Computed values

Nb2MoO6 [C2/m, no. 12] was studied in r2SCAN+U, where its hole mass (at 34° from the normal to the ab plane) equals 3.2 m_e, its hole mass (along b) equals 3.5 m_e and its hole mass (at 21° from [10−1]) equals 9.0 m_e.
Within r2SCAN+rVV10, MgHg2Cd2Se5 [I-4m2] is found to have a hole mass (in the ab plane) of 0.59 m_e and a hole mass (along c) of 2.7 m_e.
C22H24N4O4Zn [P-1, no. 2] was studied in r2SCAN+rVV10, where its hole mass (at 5° from [1−10]) equals 26 m_e.
Within r2SCAN+rVV10, KBeGaCl4 [P2_1/m, no. 11] is found to have a hole mass (along b) of 1.1 m_e, a hole mass (along [101]) of 2.5 m_e and a hole mass (at 20° from [10−1]) of 19 m_e.